Simulation summary

linnaeite (Co3S4) by LDA => DOS near E_F (about ±0.4 eV) 0.601 states/eV per atom
monoclinic La2Mn3Ir3Ge4 (#10), +1.5% biaxial strain in the (001) plane by PBE => DOS near E_F (about ±0.4 eV) 0.644 states/eV per atom, spin polarization around the Fermi energy -37.88 %, maximum local spin moment 2.638 μ_B
MgCd (Pmma) by LDA => DOS near E_F (about ±0.4 eV) 0.272 states/eV per atom, direction-averaged Drude plasma frequency 6.957 eV, direction-averaged ρλ 12.33 10⁻¹⁶ Ω m²
trigonal PbSi5Ge6 (#156) by r²SCAN => DOS near E_F (about ±0.4 eV) 0.107 states/eV per atom
rhombohedral MoSi7C8 (#160) by LDA => DOS near E_F (about ±0.4 eV) 0.121 states/eV per atom
Ni2AuSn (Pm-3m) by r²SCAN => DOS near E_F (about ±0.4 eV) 0.479 states/eV per atom, relative energy E_rel (reference: Fm-3m ordering) 54.27 meV atom⁻¹
tetragonal TiV4Si3 (#140), -2.4% biaxial strain in the (001) plane by LDA (remark: doubtful: the average over energy may be far from the value at the Fermi level itself, and can even change the other way) => DOS near E_F (about ±0.4 eV) 0.812 states/eV per atom
trigonal HfTi3Nb2N6 (#156), at 2 GPa by r²SCAN => DOS near E_F (about ±0.4 eV) 0.411 states/eV per atom
cubic SnTe2 (#227), +1.5% biaxial strain in the (001) plane by LDA => DOS near E_F (about ±0.4 eV) 0.642 states/eV per atom, mean biaxial stress (tension positive) 0.431 GPa
hexagonal WMo2ReS8 (#187), +1% uniaxial strain along [11-20] by PBE+D3(BJ) => DOS near E_F (about ±0.4 eV) 0.259 states/eV per atom, ΔE vs. the undeformed cell 0.895 meV atom⁻¹, σ (uniaxial, tension positive) 1.690 GPa
PdSe2 (Pa-3) by vdW-DF-cx => DOS near E_F (about ±0.4 eV) 0.574 states/eV per atom
Hf5Zr2C7 (C2/m) by PBEsol => DOS near E_F (about ±0.4 eV) 0.150 states/eV per atom
ScNi6AsP3 (P-6m2), +2.4% uniaxial strain along [0001] by rev-vdW-DF2 => DOS near E_F (about ±0.4 eV) 0.549 states/eV per atom, ΔE vs. the undeformed cell 3.721 meV atom⁻¹, σ (uniaxial, tension positive) 4.205 GPa
trigonal WV3Se6Te2 (#156) by rev-vdW-DF2 => DOS near E_F (about ±0.4 eV) 0.453 states/eV per atom, spin polarization around the Fermi energy -19.94 %, maximum local spin moment 0.879 μ_B
monoclinic Hf5Zr2N7 (#12), +2% biaxial strain in the (010) plane by PBE => DOS near E_F (about ±0.4 eV) 0.317 states/eV per atom, ΔE vs. the undeformed cell 14.00 meV atom⁻¹, mean biaxial stress (tension positive) 9.448 GPa
Ta2Pt2SSe7 (Pm), +1.5% biaxial strain in the (001) plane by optB88-vdW => DOS near E_F (about ±0.4 eV) 0.362 states/eV per atom
monoclinic Ge3C (#8) by PBE => DOS near E_F (about ±0.4 eV) 0.149 states/eV per atom
orthorhombic MnFe3Ni3Co (#25), at 3 GPa by WC => DOS near E_F (about ±0.4 eV) 1.144 states/eV per atom, spin polarization around the Fermi energy -34.26 %, maximum local spin moment 2.886 μ_B
Ni3B (Pnma), +1.2% uniaxial strain along [010] by SCAN => DOS near E_F (about ±0.4 eV) 0.842 states/eV per atom
CaLaC12 (P4/mmm) by optB88-vdW => DOS near E_F (about ±0.4 eV) 0.608 states/eV per atom
triclinic BiPbP12 (#2) by PBE => DOS near E_F (about ±0.4 eV) 0.363 states/eV per atom
trigonal Ti2Mo5CrN8 (#156), +3% biaxial strain in the (0001) plane, other dimensions held by PBE => DOS near E_F (about ±0.4 eV) 0.596 states/eV per atom, ΔE vs. the undeformed cell 36.08 meV atom⁻¹, mean biaxial stress (tension positive) 18.50 GPa
WTiMo2Te8 (Pm), +1.5% biaxial strain in the (010) plane by PBE+D3(BJ) => DOS near E_F (about ±0.4 eV) 0.451 states/eV per atom, ΔE vs. the undeformed cell 3.391 meV atom⁻¹, mean biaxial stress (tension positive) 1.435 GPa
orthorhombic Hf2WTiO8 (#35) by LDA => DOS near E_F (about ±0.4 eV) 0.475 states/eV per atom, spin polarization around the Fermi energy 23.36 %, maximum local spin moment 0.362 μ_B